Calculated properties

Ir3Sn7 in Im-3m, Pt-for-Ir substitution, 1 in 12
functional: r2SCAN meta-GGA
electronic density of states near the Fermi level (within about 0.4 eV): 0.301 states/eV per atom

Ca5Au2 in C2/c, (001) surface, 7.6 Å film
functional: HSE06 hybrid DFT
work function Φ: 2.8 eV

SrIrZnSn in R3m, Sb-for-Sn substitution, 1 in 8
functional: r2SCAN meta-GGA
electronic density of states near the Fermi level (within about 0.4 eV): 0.398 states/eV per atom

CsK3Ta3BiO12 in R-3m
functional: HSE06 hybrid DFT
calculated bandgap: 1.9 eV

ScRh2Pt in P4/mmm, Ag-for-Rh substitution, 25% Ag
functional: GGA-PBEsol
electronic density of states near the Fermi level (within about 0.4 eV): 0.799 states/eV per atom

MnGeCl4 in C2/m, neutral Ge on the Mn site, 36-atom cell, from the pure elements
functional: r2SCAN meta-GGA
remark: doubtful: it includes the strain energy of another functional's geometry
E_form: 2.5 eV

Sc4PdAu2Ga in R-3m, neutral Pd on the Sc site (14-fold site), 32-atom cell, from the pure elements
functional: r2SCAN meta-GGA
E_form: 0.3 eV

IrRhAl4 in C2/m, (010) surface, 3.6 Å film
functional: r2SCAN meta-GGA
⟨dNN⟩: 2.500 Å
z_max − z_min of the slab's atomic positions: 2.238 Å
closest atom–atom distance: 2.492 Å

YCu3Al2 in Cmcm
functional: DFT-LDA
electronic density of states near the Fermi level (within about 0.4 eV): 0.430 states/eV per atom

Pt4Zn3Ga in I4/mmm, (100) surface plane, 6.0 Å film
functional: HSE06 hybrid DFT
calculated bandgap: 0.0 eV

ScMnGe in P4/nmm, Re-for-Mn substitution, 1 in 8
functional: HSE12
electronic density of states near the Fermi level (within about 0.4 eV): 0.360 states/eV per atom
spin polarization near the Fermi level: -7.53 %
net spin magnetic moment per cell: 25.02 μB
highest spin moment of any atom: 3.937 μB

CsSnS3, (110) film, about 7 Å thick, with Se for the outermost S
functional: HSE06 hybrid DFT
IP: 5.7 eV

NiAs-type MgTe in P63/mmc, (11-20) surface, 12.5 Å film
functional: GGA-PBEsol
surface formation energy: 0.5 J/m²

MgSn2As2 in R-3m
functional: r2SCAN meta-GGA
V/N: 24 Å³/atom

Li4La3SbO8 in I4mm
functional: HSE06 hybrid DFT
V/N: 14 Å³/atom

V2WFe in Fm-3m, Nb substituting for V, 1 in 16
functional: r2SCAN meta-GGA
unit cell dimension a: 5.950 Å
mean dopant–neighbour distance over the 8 closest atoms: 2.619 Å
volume change per atom: 1.299 %

Mg2Cd3Se2Te3 in Cm, (010) surface plane, 8.9 Å film
functional: HSE06 hybrid DFT
surface formation energy: 0.3 J/m²

CdSnSiO5 in C2/c, Al-for-Si substitution, 1 in 4
functional: HSE06 hybrid DFT
calculated largest energy gap near the Fermi level: 2.672 eV
calculated energy gap between occupied and unoccupied states: 1.270 eV
net spin magnetic moment per cell: 1 μB
highest spin moment of any atom: 0.405 μB

Al4PAs3 in Pm, neutral Al vacancy (site 3 of 4), 32-atom cell, from the pure elements
functional: GGA-PBEsol
remark: doubtful
E_form: 4.3 eV

Nb2Fe in I4/mcm
functional: MEAM (force field)
wavenumber of the lowest-lying optical phonon at the Brillouin zone centre (negative if imaginary): 105.4 cm⁻¹

Hf6Ta2C5N3 in Pm, neutral N vacancy (site 2 of 3), 32-atom cell
functional: r2SCAN meta-GGA
electronic density of states near the Fermi level (within about 0.4 eV): 0.263 states/eV per atom

La2Au3Al4Ge in C222
functional: MS-B86bl
electronic density of states near the Fermi level (within about 0.4 eV): 0.396 states/eV per atom

RaCd2P2 in I4/mmm
functional: GGA-PBEsol
V/N: 25 Å³/atom

MnGaGe in P4/nmm, Cu-for-Ge substitution, 1 in 8
functional: TASK
electronic density of states near the Fermi level (within about 0.4 eV): 0.390 states/eV per atom
spin polarization near the Fermi level: -27.46 %
highest spin moment of any atom: 3.363 μB

paramontroseite VO2 in Pnma
functional: WC
net magnetization: 0.3 μ_B/atom

Pb5Sn2Se2Te5 in Cm, Al-for-Sn substitution (next to 3 Se and 3 Te), 1 in 6
functional: r2SCAN meta-GGA
energy of substitution: 0.4 eV

chalcopyrite CdGeP2, Hf-for-Cd substitution, 1 in 16
functional: GGA-PBEsol
remark: doubtful: the moment doesn't fit the electron count, so bands are partly filled on this k-mesh
net spin magnetic moment per cell: 1.761 μB
highest spin moment of any atom: 0.454 μB

Cd3Zn4Te7 in P1, neutral Cd vacancy (site 3 of 3), 42-atom cell, from the pure elements
functional: r2SCAN+SOC
remark: doubtful: it includes the strain energy of another functional's geometry
E_form: 2.5 eV

LaCu2F6 in C2/m, (010) surface plane, 8.1 Å film
functional: HSE06 hybrid DFT
highest spin moment of any atom: 0.754 μB

MgCd3S3Se in P3m1
functional: r2SCAN meta-GGA
heat of formation: -1.0 eV atom⁻¹

In8Sn3 in C2/m, (110) surface plane, 4.3 Å film
functional: HISS
calculated bandgap: 0.0 eV

Nb2Ru in P-3m1, (10-10) surface plane, 15.6 Å film
functional: r2SCAN+SOC
electronic density of states near the Fermi level (within about 0.2 eV): 0.664 states/eV per atom